Calculated properties

W(110) (clean surface), MoOF4 adsorbed on a full inhibitor layer of bis(dimethylamino)dimethylsilane (bound by SiMe2(NMe2)2 → SiC4H12N* + C2H6N*; 1.3 per nm²), at a gas pressure of 10 Pa, in a 1.48 nm² simulation cell by transition-state theory on r²SCAN+rVV10 (remark: not checked against measurements; with estimated vibrations) => log10 of the equilibrium fractional coverage by the intact molecule, ignoring reactions (400 °C) -1.8
amorphous HfO2 film surface with an areal OH density of 6.7/nm², HfCl4 adsorbed on a full inhibitor layer of phenylphosphonic acid (bound by PhPO3H2 + OH* → PC6H5O3* + H* + H2O; 3.3 per nm²), at a gas pressure of 10 Pa, in a 1.19 nm² simulation cell by transition-state theory on optB88-vdW//r²SCAN+rVV10 (remark: not checked against measurements; it binds more strongly between the inhibitors; one patch of a glass that a learned potential made; rates may be too high at low temperature; with estimated vibrations) => log10 of the equilibrium fractional coverage by the intact molecule, ignoring reactions (250 °C) -3.4